HISS run on Al vacancy close to the Si3N4/Al0.25Ga0.75N interface for the two polar orientations of Al0.25Ga0.75N, 5.8 Å deep in Al0.25Ga0.75N, measured from interface 1 (metal-polar (0001) face of Al0.25Ga0.75N against Si3N4), 4 N neighbours (remark: one site in one model; the defect moves or rebonds away from this site; the same calculation in HSE06 missed its lab check) finished: ε(+4/+3) − E_VBM, Al0.25Ga0.75N = 0.52 eV, ε(+3/0) − E_VBM, Al0.25Ga0.75N = 1.36 eV
r2SCAN run on Ga vacancy near the SiO2/Al0.25Ga0.75N interface, polar faces, 1.2 Å deep in Al0.25Ga0.75N from interface 2, the N-polar (000-1) face of Al0.25Ga0.75N in contact with SiO2, 4-fold N coordinated (remark: one site in one model; a metastable level in HSE06; the defect moves or rebonds away from this site; the same calculation in HSE06 missed its lab check) finished: ε(-1/-2) − E_VBM, Al0.25Ga0.75N = 1.44 eV